Simulation summary

With PET-MAD-S 1.6 (machine-learned potential), we obtain for orthorhombic AgPdRhHf (space group No. 47) a cell volume per atom of 16.0 Å³ per atom.
Calculations on trigonal TiHfSe2Te2 (space group No. 156) (-1% biaxial strain parallel to (0001)) with LDA yield a cell volume per atom of 23.8 Å³ per atom.
Calculations on SrBi2O4 (space group C2/m) (-2% uniaxial strain along [001]) with r2SCAN+D3(BJ) yield a cell volume per atom of 17.7 Å³ per atom.
With vdW-DF3-opt1, we obtain for tetragonal AlRh2Ta (space group No. 123) a cell volume per atom of 14.4 Å³ per atom.